Computed values

| crystal | theory | mean phonon frequency (Sc) [cm-1] | mean phonon frequency (Si) [cm-1] |
|---|---|---|---|
| CrB-type ScSi | r2SCAN | 216 | 294 |